PBE0-D3(BJ)/SMD//B3LYP-D4 gives the aqueous cleavage of the Si-O bond of SiH-O at a corner of the cage Si4O6, whose other corners bear H (a cluster model of hydrogen silsesquioxane) by OH⁻ (3 extra explicit H2O, [etchant] = 1 M, associative pathway) (remark: this method missed its lab check; the change with temperature is unreliable; rough, as its top isn't a saddle) a log10 of the Eyring rate constant per bond (s⁻¹) at 80 °C and 1 M etchant of 4.6.
HSE06 on r2SCAN+rVV10 geometries predicts that a freestanding (110)-oriented monoclinic ZrO2 (P21/c) thin film with a thickness of 8 cation layers (replacement of 3 O by 2 N at an areal density of 1 per 39 Å² on each face) (remark: not checked against measurements; the k-mesh can miss a band edge) has a mean ionization potential (IP) of the top and bottom surfaces of 5.56 eV, a mean electron affinity of the two faces of 1.46 eV and a calculated bandgap energy (counting any surface states) of 4.10 eV.